Computed values

Compound  Space group  System  Functional  Remark  Average volume per atom [Å^3/atom]
Co2PdGeSi2  P4/mmm  at 12 GPa  PET-OMat-S (machine-learned potential)  doubtful: it relaxed to a cell whose proportions differ from the given one's by over 8%  11.8
Ba3HfMn2O9  No. 164  -  PET-OMat-S (machine-learned potential)  -  13.2
SnGeSe3  No. 162  -  r2SCAN+rVV10  -  26.0
In7GaP5As3  P3m1  -  SOGGA  -  25.4